Calculated properties

orthorhombic Cd₃Zn₂S₂Te₃(100) (Imm2, #44), thickness t = 8.6 Å
functional: DFT (r2SCAN)
surface energy: 0.30 J/m2